the second transition state in the aqueous cleavage of the B-O bond of B(OH)2-OSi(OH)3 (a cluster model of borosilicate glass) by water (helped by H3PO4) (3 further explicit waters, etchant at 1 mol/L, associative path; at this point: 2 H transfers) was studied in B3LYP-D4/C-PCM, where its B-O distance (bond to the leaving group) equals 1.615 Å and its magnitude of the imaginary frequency equals 473 cm-1.

the fourth transition state in the aqueous cleavage of the B-O bond of B(OH)F-OSi(OH)3 (a cluster model of borosilicate glass) by water (3 further explicit waters, in pure water, associative path; at this point: B-O breaks) was studied in B3LYP-D4/C-PCM, where its B-O distance (bond to the leaving group) equals 1.912 Å and its magnitude of the imaginary frequency equals 203 cm-1.